## SbI3Cl8 (P-1, triclinic)
r2SCAN+rVV10 results
mass per unit volume: 3.50 g/cc
formation energy ΔE_cp relative to the most competing phases: -14 meV atom⁻¹
cohesive energy: 2.07 eV per atom

## NaCl-type lanthanum monoxide
r2SCAN+rVV10 results
mass per unit volume: 7.62 g/cc
formation energy ΔE_cp relative to the most competing phases: -15 meV atom⁻¹
cohesive energy: 6.67 eV per atom
density of states at the Fermi level: 0.51 per eV per atom

## SrAg5 (P6/mmm, hexagonal)
r2SCAN results
mass per unit volume: 8.01 g/cc
formation energy ΔE_cp relative to the most competing phases: -34 meV atom⁻¹
density of states at the Fermi level: 0.38 per eV per atom
lab value: density 8.16 g/cm³ (hexagonal)

## hexagonal BaVS3 (P63/mmc)
r2SCAN results
mass per unit volume: 4.21 g/cc
formation energy ΔE_cp relative to the most competing phases: 45 meV atom⁻¹
cohesive energy: 4.75 eV per atom
density of states at the Fermi level: 0.43 per eV per atom
lab value: density 4.28 g/cm³ (hexagonal, X-ray diffraction)

## MgHfF6 (R-3, rhombohedral)
r2SCAN results
mass per unit volume: 4.39 g/cc
formation energy ΔE_cp relative to the most competing phases: -10 meV atom⁻¹
cohesive energy: 5.66 eV per atom

## Pt3InH (Pm-3m)
r2SCAN results
mass per unit volume: 17.14 g/cc
formation energy ΔE_cp relative to the most competing phases: 57 meV atom⁻¹
density of states at the Fermi level: 0.16 per eV per atom

## NaSbO2 (C2/c)
r2SCAN results
mass per unit volume: 4.75 g/cc
formation energy ΔE_cp relative to the most competing phases: 13 meV atom⁻¹
cohesive energy: 3.94 eV per atom

## CsNbF6 (cesium hexafluoroniobate) (R-3, rhombohedral)
r2SCAN results
mass per unit volume: 3.90 g/cc
formation energy ΔE_cp relative to the most competing phases: -39 meV atom⁻¹
cohesive energy: 4.98 eV per atom

## Zn3Te2I2 (Pmn21, orthorhombic)
r2SCAN+D4 results
mass per unit volume: 5.21 g/cc
formation energy ΔE_cp relative to the most competing phases: 60 meV atom⁻¹

## InBr (Cmcm)
r2SCAN+rVV10 results
mass per unit volume: 4.68 g/cc
cohesive energy: 2.73 eV per atom
lab value: density 4.96 g/cm³ (orthorhombic)

## BiRhS (P213, cubic)
r2SCAN results
mass per unit volume: 9.67 g/cc
formation energy ΔE_cp relative to the most competing phases: -69 meV atom⁻¹
cohesive energy: 4.05 eV per atom
lab value: density 9.88 g/cm³ (pyrite-type derivative, 298 K, X-ray density)

## AcSbTe3Se (P4mm, tetragonal)
r2SCAN+rVV10 results
mass per unit volume: 7.23 g/cc
cohesive energy: 3.78 eV per atom
density of states at the Fermi level: 0.227 per eV per atom